Task: estimate the RPBE on rescaled r²SCAN geometries result for a freestanding 2.08-nm-thick (0001)-oriented thin film of Al₃Pt₂ (space group P-3m1) (atomic layers: 20, termination: Al on Pt (both faces), unrelaxed first interlayer spacing: 0.97 Å, temperature: 300 K, current direction: [1-100]) (remark: not checked against measurements).
Answer: width-normalized ballistic conductance at ΔEF = -0.2 eV 13.9 G₀/nm, width-normalized ballistic conductance at ΔEF = -0.1 eV 13.0 G₀/nm, width-normalized ballistic conductance at ΔEF = +0.1 eV 11.4 G₀/nm and width-normalized ballistic conductance at ΔEF = +0.2 eV 10.8 G₀/nm

Task: estimate the RPBE on rescaled r²SCAN geometries result for a freestanding 1.76-nm-thick (100)-oriented thin film of TaN (space group Fm-3m) (at 300 K, for charge transport in the [011] direction in a slab of 8 atomic planes) (remark: not checked against measurements).
Answer: width-normalized ballistic conductance at ΔEF = -0.2 eV 26.8 G₀/nm, width-normalized ballistic conductance at ΔEF = -0.1 eV 26.9 G₀/nm, width-normalized ballistic conductance at ΔEF = +0.1 eV 27.0 G₀/nm and width-normalized ballistic conductance at ΔEF = +0.2 eV 27.0 G₀/nm

Task: estimate the PBEsol + non-self-consistent spin-orbit coupling on rescaled r²SCAN geometries result for a freestanding 1.34-nm-thick (100)-oriented thin film of TaC (space group Fm-3m) (at 300 K, for charge transport in the [001] direction in a slab of 6 atomic planes) (remark: not checked against measurements).
Answer: width-normalized ballistic conductance at ΔEF = -0.2 eV 13.8 G₀/nm, width-normalized ballistic conductance at ΔEF = -0.1 eV 14.3 G₀/nm, width-normalized ballistic conductance at ΔEF = +0.1 eV 14.8 G₀/nm and width-normalized ballistic conductance at ΔEF = +0.2 eV 16.0 G₀/nm

Task: estimate the PBEsol on rescaled r²SCAN geometries result for a freestanding 1.18-nm-thick (110)-oriented thin film of HfSi₂ (space group Cmcm) (atomic layers: 20, termination: Si on both faces, as-cut spacing to next Si layer: 0.38 Å, temperature: 300 K, transport direction: [1-10]) (remark: not checked against measurements).
Answer: width-normalized ballistic conductance at ΔEF = -0.2 eV 3.29 G₀/nm, width-normalized ballistic conductance at ΔEF = -0.1 eV 3.21 G₀/nm, width-normalized ballistic conductance at ΔEF = +0.1 eV 4.02 G₀/nm and width-normalized ballistic conductance at ΔEF = +0.2 eV 3.25 G₀/nm

Task: estimate the RPBE on rescaled r²SCAN geometries result for a freestanding 1.17-nm-thick (112)-oriented thin film of HfAl₃ (space group I4/mmm) (D0₂₂ structure, 5 atomic layers, 300 K, current along [1-10]) (remark: not checked against measurements).
Answer: width-normalized ballistic conductance at ΔEF = -0.2 eV 5.45 G₀/nm, width-normalized ballistic conductance at ΔEF = -0.1 eV 4.84 G₀/nm, width-normalized ballistic conductance at ΔEF = +0.1 eV 5.56 G₀/nm and width-normalized ballistic conductance at ΔEF = +0.2 eV 5.36 G₀/nm

Q: What does r2SCAN give for a freestanding 1.08-nm-thick (0001)-oriented thin film of Os (space group P6₃/mmc) (5 atomic layers thick, top surface covered by an ordered nitrogen overlayer at 7.7 atoms nm⁻², T = 300 K, current ∥ [11-20]) (remark: not checked against measurements)?
A: The ballistic conductance per unit width G/W is 15.1 G₀/nm, the ballistic conductance normalised to cross-sectional area is 1.08 ×10¹⁵ S/m², the bulk-normalized ballistic conductance per area is 0.920, the ratio of electrical conductivity to that of the bulk for a common constant relaxation time is 0.605 and the fraction of the adsorbate-free film's ballistic conductance along the same lattice direction is 0.687.

Task: estimate the r2SCAN result for a freestanding 0.64-nm-thick (110)-oriented thin film of AlOs (space group Pm-3m) (at 300 K, for charge transport in the [1-10] direction in a slab of 3 atomic planes) (remark: not checked against measurements).
Answer: ballistic conductance per unit width G/W 8.51 G₀/nm, ballistic conductance normalised to cross-sectional area 1.04 ×10¹⁵ S/m², bulk-normalized ballistic conductance per area 0.763 and ratio of electrical conductivity to that of the bulk for a common constant relaxation time 0.567

Task: estimate the r2SCAN result for a freestanding 3.21-nm-thick (001)-oriented thin film of TiAl₃ (space group I4/mmm) (tI8 D0₂₂ lattice, 15 layers thick, both surfaces Al-terminated, at 300 K, conduction along [110]) (remark: not checked against measurements).
Answer: width-normalized ballistic conductance at ΔEF = -0.2 eV 18.6 G₀/nm, width-normalized ballistic conductance at ΔEF = -0.1 eV 16.9 G₀/nm, width-normalized ballistic conductance at ΔEF = +0.1 eV 15.3 G₀/nm and width-normalized ballistic conductance at ΔEF = +0.2 eV 14.8 G₀/nm

Task: estimate the RPBE on rescaled r²SCAN geometries result for a free-standing 0.65 nm thick (11-20) film of MoP (space group P-6m2) (4 atomic layers, with 5.6 F atoms/nm² adsorbed in an ordered layer on the top face, 300 K, current along [0001]) (remark: not checked against measurements; very sensitive to the Fermi level).
Answer: width-normalized ballistic conductance at ΔEF = -0.2 eV 7.03 G₀/nm, width-normalized ballistic conductance at ΔEF = -0.1 eV 7.71 G₀/nm, width-normalized ballistic conductance at ΔEF = +0.1 eV 4.06 G₀/nm and width-normalized ballistic conductance at ΔEF = +0.2 eV 4.94 G₀/nm

Task: estimate the PBEsol on rescaled r²SCAN geometries result for a freestanding 0.73-nm-thick (100)-oriented thin film of AlPt (space group P2₁3) (6 atomic layers, Al/Pt termination on both surfaces, each cut 0.92 Å above the next Al/Pt layer, ordered H adlayer on the top surface at 4.2 atoms/nm², T = 300 K, transport along the lower-conductance in-plane <100> direction) (remark: not checked against measurements).
Answer: width-normalized ballistic conductance at ΔEF = -0.2 eV 3.25 G₀/nm, width-normalized ballistic conductance at ΔEF = -0.1 eV 2.93 G₀/nm, width-normalized ballistic conductance at ΔEF = +0.1 eV 4.24 G₀/nm and width-normalized ballistic conductance at ΔEF = +0.2 eV 4.61 G₀/nm

Q: What does r2SCAN give for a freestanding 1.31-nm-thick (110)-oriented thin film of Al₃Ru₂ (space group I4/mmm) (at 300 K, for charge transport in the [1-10] direction in a slab of 6 atomic planes) (remark: not checked against measurements)?
A: The ballistic conductance per unit width G/W is 8.36 G₀/nm, the ballistic conductance normalised to cross-sectional area is 0.496 ×10¹⁵ S/m², the bulk-normalized ballistic conductance per area is 0.966 and the ratio of electrical conductivity to that of the bulk for a common constant relaxation time is 0.633.

Task: estimate the PBEsol on rescaled r²SCAN geometries result for a freestanding 0.43-nm-thick (10-11)-oriented thin film of NbSi₂ (space group P6₂22) (atomic layers: 11, termination: Si on both faces, as-cut spacing to next Si layer: 0.67 Å, temperature: 300 K, transport direction: [1-210]) (remark: not checked against measurements; the relaxation wasn't fully converged; functionals differ widely on its moments).
Answer: width-normalized ballistic conductance at ΔEF = -0.2 eV 2.16 G₀/nm, width-normalized ballistic conductance at ΔEF = -0.1 eV 1.99 G₀/nm, width-normalized ballistic conductance at ΔEF = +0.1 eV 1.89 G₀/nm and width-normalized ballistic conductance at ΔEF = +0.2 eV 1.99 G₀/nm

Q: What does RPBE on rescaled PBEsol geometries give for a freestanding 1.13-nm-thick (111)-oriented thin film of Pt (space group Fm-3m) (5 atomic layers thick, top surface covered by an ordered nitrogen overlayer at 7.5 atoms nm⁻², T = 300 K, current ∥ [1-21]) (remark: not checked against measurements)?
A: The width-normalized ballistic conductance at ΔEF = -0.2 eV is 18.8 G₀/nm, the width-normalized ballistic conductance at ΔEF = -0.1 eV is 19.5 G₀/nm, the width-normalized ballistic conductance at ΔEF = +0.1 eV is 15.8 G₀/nm and the width-normalized ballistic conductance at ΔEF = +0.2 eV is 13.7 G₀/nm.

Q: What does PBEsol + non-self-consistent spin-orbit coupling on rescaled r²SCAN geometries give for a freestanding 0.41-nm-thick (112)-oriented thin film of Pt₂Si (space group I4/mmm) (at 300 K, for charge transport in the [11-1] direction in a slab of 2 atomic planes) (remark: not checked against measurements)?
A: The width-normalized ballistic conductance at ΔEF = -0.2 eV is 3.95 G₀/nm, the width-normalized ballistic conductance at ΔEF = -0.1 eV is 4.31 G₀/nm, the width-normalized ballistic conductance at ΔEF = +0.1 eV is 4.87 G₀/nm and the width-normalized ballistic conductance at ΔEF = +0.2 eV is 5.28 G₀/nm.

Task: estimate the RPBE on rescaled r²SCAN geometries result for a free-standing 1.17 nm thick (110) film of Nb (space group Im-3m) (5 atomic layers, with 6.4 H atoms/nm² adsorbed in an ordered layer on the top face, 300 K, current along [001]) (remark: not checked against measurements).
Answer: width-normalized ballistic conductance at ΔEF = -0.2 eV 23.8 G₀/nm, width-normalized ballistic conductance at ΔEF = -0.1 eV 22.4 G₀/nm, width-normalized ballistic conductance at ΔEF = +0.1 eV 21.1 G₀/nm and width-normalized ballistic conductance at ΔEF = +0.2 eV 20.1 G₀/nm

Q: What does PBEsol + non-self-consistent spin-orbit coupling on rescaled r²SCAN geometries give for a freestanding 1.13-nm-thick (112)-oriented thin film of NbAs (space group I4₁md) (10 atomic layers thick, different top and bottom surfaces, ordered adsorption of F (3.2 atoms/nm²) on the Nb-terminated top only, conduction along [1-10] at 300 K) (remark: not checked against measurements; functionals differ widely on its moments)?
A: The width-normalized ballistic conductance at ΔEF = -0.2 eV is 2.09 G₀/nm, the width-normalized ballistic conductance at ΔEF = -0.1 eV is 2.71 G₀/nm, the width-normalized ballistic conductance at ΔEF = +0.1 eV is 3.44 G₀/nm and the width-normalized ballistic conductance at ΔEF = +0.2 eV is 3.34 G₀/nm.

Q: What does PBEsol on rescaled r²SCAN geometries give for a freestanding 0.89-nm-thick (0001)-oriented thin film of Re (space group P6₃/mmc) (at 300 K, for charge transport in the [1-100] direction in a slab of 4 atomic planes) (remark: not checked against measurements)?
A: The ballistic conductance per unit width G/W is 13.2 G₀/nm, the ballistic conductance normalised to cross-sectional area is 1.15 ×10¹⁵ S/m², the bulk-normalized ballistic conductance per area is 0.992 and the ratio of electrical conductivity to that of the bulk for a common constant relaxation time is 1.23.

Task: estimate the RPBE on rescaled r²SCAN geometries result for a freestanding 1.11-nm-thick (001)-oriented thin film of NiSi (space group Pnma) (16-atomic-layer slab, both surfaces Si-terminated, unrelaxed spacing of 0.59 Å to the subsurface Ni layer, ordered F adlayer (5.9 atoms/nm²) on the top surface, T = 300 K, transport along [010]) (remark: not checked against measurements).
Answer: ballistic conductance per unit width G/W 8.35 G₀/nm, ballistic conductance normalised to cross-sectional area 0.571 ×10¹⁵ S/m², bulk-normalized ballistic conductance per area 1.01, ratio of electrical conductivity to that of the bulk for a common constant relaxation time 0.840 and fraction of the adsorbate-free film's ballistic conductance along the same lattice direction 1.06

Q: What does RPBE on rescaled r²SCAN geometries give for a free-standing 1.85 nm thick (111) film of ScAl (space group Pm-3m) (19 atomic layers, both faces Al-terminated, 300 K, current along [10-1]) (remark: not checked against measurements)?
A: The ballistic conductance per unit width G/W is 5.85 G₀/nm, the ballistic conductance normalised to cross-sectional area is 0.242 ×10¹⁵ S/m², the bulk-normalized ballistic conductance per area is 0.625 and the ratio of electrical conductivity to that of the bulk for a common constant relaxation time is 0.322.

Task: estimate the r2SCAN result for a freestanding 1.7-nm-thick (110)-oriented thin film of Al₂Au (space group Fm-3m) (at 300 K, for charge transport in the [1-10] direction in a slab of 8 atomic planes) (remark: not checked against measurements).
Answer: width-normalized ballistic conductance at ΔEF = -0.2 eV 15.2 G₀/nm, width-normalized ballistic conductance at ΔEF = -0.1 eV 15.1 G₀/nm, width-normalized ballistic conductance at ΔEF = +0.1 eV 14.6 G₀/nm and width-normalized ballistic conductance at ΔEF = +0.2 eV 13.8 G₀/nm

Q: What does RPBE on rescaled r²SCAN geometries give for a freestanding 1.75-nm-thick (112)-oriented thin film of NbP (space group I4₁md) (asymmetric slab of 16 atomic layers, Nb-terminated top surface, T = 300 K, transport along [1-10]) (remark: not checked against measurements; functionals differ widely on its moments)?
A: The width-normalized ballistic conductance at ΔEF = -0.2 eV is 3.56 G₀/nm, the width-normalized ballistic conductance at ΔEF = -0.1 eV is 3.50 G₀/nm, the width-normalized ballistic conductance at ΔEF = +0.1 eV is 3.78 G₀/nm and the width-normalized ballistic conductance at ΔEF = +0.2 eV is 4.30 G₀/nm.

Q: What does PBEsol + non-self-consistent spin-orbit coupling on rescaled r²SCAN geometries give for a freestanding 1.68-nm-thick (100)-oriented thin film of PdSi (space group Pnma) (atomic layers: 24, termination: Si on Pd (both faces), unrelaxed first interlayer spacing: 0.97 Å, temperature: 300 K, current direction: [001]) (remark: not checked against measurements)?
A: The width-normalized ballistic conductance at ΔEF = -0.2 eV is 6.79 G₀/nm, the width-normalized ballistic conductance at ΔEF = -0.1 eV is 7.89 G₀/nm, the width-normalized ballistic conductance at ΔEF = +0.1 eV is 6.64 G₀/nm and the width-normalized ballistic conductance at ΔEF = +0.2 eV is 6.10 G₀/nm.